Calculated properties

When K3Na3HgF8 (No. 166) is calculated with r2SCAN, the energy separation ΔE to the next valence band is 0.00 eV.

When marsturite (NaCaMn3Si5O14(OH)) is calculated with HSE06, the calculated VBM–CBM gap is 4.60 eV.

We ran r2SCAN on PtAu2Sn2Ge2 (C2/m) and found that its main component V_zz of the EFG tensor at Sn is 18.5 ×10²¹ V/m², its η_Q(Sn) is 0.40, its main component V_zz of the EFG tensor at Ge is -6.46 ×10²¹ V/m², its η_Q(Ge) is 0.57, its absolute value of the nuclear quadrupole coupling constant of germanium is 30.6 MHz and its max. NQR freq. (Ge) is 4.97 MHz.

We ran r2SCAN on La3Al2Sn3 (No. 63) and found that its main component V_zz of the EFG tensor at Al is 0.93 ×10²¹ V/m², its η_Q(Al) is 0.30, its absolute value of the nuclear quadrupole coupling constant of aluminum is 3.28 MHz and its max. NQR freq. (Al) is 0.967 MHz.

We ran r2SCAN+U+rVV10 on TiBrCl2 (Amm2) and found that its net magnetic moment μ is 0.00 μB/atom.

We ran r2SCAN on CsRbSiO3 (No. 12) and found that its shortest Si–O distance is 1.59 Å, its shortest Rb–O distance is 2.87 Å and its shortest Cs–O distance is 2.98 Å.

We ran r2SCAN on Ce7Ni3 (No. 186) and found that its average QTAIM charge of Ce is 0.63 e and its average QTAIM charge of Ni is -1.46 e.

We ran r2SCAN+U+rVV10 on Cs2CrBr2Cl2 (No. 64) and found that its atomic volume is 33.3 Å^3/atom.

We ran r2SCAN+rVV10 on 1T-tantalum carbosulfide (No. 164) and found that its elastic constant C11 is 297 GPa, its elastic constant C12 is 64.5 GPa, its elastic constant C13 is 17.8 GPa, its elastic constant C33 is 72.8 GPa, its elastic constant C44 is 19.2 GPa and its elastic constant C14 is -0.6 GPa.

When MnSbSe2I (No. 12) is calculated with r2SCAN+rVV10, the calculated VBM–CBM gap is 1.23 eV.

When ScZr3C2S2 (P3m1) is calculated with r2SCAN, the maximum ρλ over the transport axes is 48.5 ×10⁻¹⁶ Ω m².

When HgPuV2O8 (No. 12) is calculated with r2SCAN+U, the heat of formation is -2.32 eV/atom.